First-principles data

At the hybrid DFT (HSE06) level, near-interface N vacancy in Al<sub>2</sub>O<sub>3</sub>/GaN(0001) (1.5 Å into the GaN from interface 1, the Ga face, (0001), of GaN against Al2O3, at a site bonded to 4 Ga) (remark: one site in one model; the defect moves or rebonds away from this site; includes a wider rearrangement of the stack; not converged with the cell's size; this method missed its lab check) shows a Fermi level position above the GaN VBM where the stable charge state changes between +3 and +1 of 1.49 eV, a (+3/+1) charge transition level below the CBM of GaN of 1.72 eV, a Fermi level above the amorphous Al<sub>2</sub>O<sub>3</sub> VBM at which charge states +3 and +1 have equal formation energy of 1.90 eV and a trap depth below the conduction band of amorphous Al<sub>2</sub>O<sub>3</sub>, +3/+1 transition of 3.54 eV.
According to HISS, interstitial H near the interface of pseudomorphic Al0.25Ga0.75N on GaN(0001) (5.0 Å into the Al0.25Ga0.75N from interface 1, the Ga face, (0001), of GaN against Al0.25Ga0.75N, bonded to 1 Ga + 1 N at charge +1, bonded to 1 Al + 2 Ga at charge -1) (remark: one site in one model; a metastable level in HSE06; the same calculation in HSE06 missed its lab check) has a Fermi level position above the GaN VBM where the stable charge state changes between 0 and -1 of 2.35 eV.
According to HISS, a Ga dangling bond (backed by three N) with added O near the interface of SiO2 on the polar faces of GaN (0.6 Å into the GaN from interface 1, the Ga face, (0001), of GaN against SiO2) (remark: one site in one model; a metastable level in HSE06; a lower structure may be missing; the passivant also bonds to other atoms; a nearby site is lower; a lower state of another sort isn't counted; the same calculation in HSE06 missed its lab check) has a Fermi level position above the GaN VBM where the stable charge state changes between +1 and 0 of 1.41 eV.
According to hybrid DFT (HSE06), a Si dangling bond back-bonded to three N atoms near the interface of Si<sub>3</sub>N<sub>4</sub> on the polar faces of GaN (5.1 Å into the amorphous Si3N4 from interface 2, the N face, (000-1), of GaN against Si3N4) (remark: one site in one model; the glass itself may hold the carrier; this method missed its lab check) has a Fermi level position above the GaN VBM where the stable charge state changes between 0 and -1 of 2.92 eV, a (0/-1) charge transition level below the CBM of GaN of 0.29 eV, a Fermi level above the amorphous Si<sub>3</sub>N<sub>4</sub> VBM at which charge states 0 and -1 have equal formation energy of 2.49 eV and a trap depth below the conduction band of amorphous Si<sub>3</sub>N<sub>4</sub>, 0/-1 transition of 1.96 eV.
At the HISS level, an N dangling bond (backed by three Ga) with added H near the interface of Al2SiO5 on GaN(0001) (1.2 Å into the GaN from interface 2, the N face, (000-1), of GaN against Al2SiO5) (remark: one site in one model; a lower structure may be missing; the same calculation in HSE06 missed its lab check) shows a Fermi level position above the GaN VBM where the stable charge state changes between +2 and +1 of 0.36 eV and a Fermi level position above the GaN VBM where the stable charge state changes between +1 and 0 of 1.36 eV.